Simulation summary

According to PBEsol, an ordered alloy with vanadium at a site fraction x = 1/16 on the molybdenum sublattice of Mo [Im-3m, cubic] (charge-neutral Mo15V cell with Pm-3m symmetry, uniaxial tensile loading along [100], all other stress components relaxed to zero) (remark: not checked against measurements; earlier instabilities weren't tested; too small to tell from the k-mesh's error) has an ideal tensile strength change (σ_alloy − σ_host)/σ_host of -0.9 %.
At the PBEsol level, a periodically ordered alloy containing 1 N_P per 8 P lattice sites in InP [F-43m, cubic] (cell formula In8P7N, SG F-43m, charge 0, tensile axis [111], other σij = 0) (remark: not checked against measurements; the functionals may not fail in the same way; earlier instabilities weren't tested) shows an ideal tensile strength change (σ_alloy − σ_host)/σ_host of -15.2 %.